Calculated properties

Task: estimate the DFT (PBEsol) result for La2TiMn3B4 (lanthanum titanium manganese boride) [C222, #21].
Answer: average bond length from Ti to its 4 closest atoms 2.227 Å

Q: What does HSE06 hybrid DFT give for Cu4Zn2TiGeS8 [Pm]?
A: The average bond length from Ti to its 4 closest atoms is 2.273 Å and the average bond length from Ge to its 4 closest atoms is 2.237 Å.

Task: estimate the r2SCAN meta-GGA result for Ti2Si3C5 [Cm, #8].
Answer: average bond length from Ti to its 4 closest atoms 2.030 Å

Task: estimate the r2SCAN meta-GGA result for TiV3In2 intermetallic [Amm2, #38].
Answer: average bond length from Ti to its 4 closest atoms 2.582 Å

Task: estimate the r2SCAN meta-GGA result for ordered Zr0.6Ti0.4O [C2/m, #12].
Answer: average bond length from Ti to its 4 closest atoms 2.165 Å and average bond length from Zr to its 4 closest atoms 2.202 Å